Simulation summary

According to hybrid DFT (HSE06), CdZn5Ga4 [R-3m] (remark: doubtful: it includes the strain energy of another functional's geometry) has a heat of formation of 0.1 eV/atom.

At the HISS level, Mn2Ir2Co2GaSi [P-4m2] (+1.5% biaxial strain in the (001) plane) shows a N(E) within ~0.2 eV of E_F of 0.339 states/eV per atom, a spin polarisation in the vicinity of the Fermi level of -17.98 %, a maximum site-projected spin moment of 4.064 Bohr magnetons, an energy relative to the unstrained structure of 4.317 meV per atom and a ⟨σ_∥⟩ (tension positive) of 3.288 GPa.

According to PET-MAD-S 1.6 (machine-learned potential), Cs2MgSnS4 [I-42m] (remark: without LO-TO splitting) has a top zone-centre optical mode of 356 1/cm.

At the DFT (PBEsol) level, MnMoP2 [P6_3/mmc] shows a N(E) within ~0.2 eV of E_F of 0.492 states/eV per atom, a spin polarisation in the vicinity of the Fermi level of -16.27 %, a polycrystalline shear modulus in the Voigt-Reuss-Hill approximation of 131.7 GPa, a polycrystalline Young's modulus (Hill) of 325.6 GPa, a single-crystal elastic constant C11 of 316.1 GPa and a single-crystal elastic constant C12 of 114.6 GPa.

According to PBEsol+SOC, UAl2 [Fd-3m] has a N(E) within ~0.2 eV of E_F of 1.834 states/eV per atom, a maximum site-projected spin moment of 1.744 Bohr magnetons and a largest orbital moment magnitude on any atom of 1.577 Bohr magnetons.

At the SOGGA level, LaScH2I4 [C2/m] shows a computed energy gap of 2.1 eV.

At the HSE06+D3(BJ) level, C5H4N2O2 [P2_1/m] (under 1 GPa pressure) (remark: without LO-TO splitting) shows a top zone-centre optical mode of 3288 1/cm.

According to DFT (PBEsol), BaHfAs2O8 [P-3m1] has a computed smallest direct gap of 3.803 eV.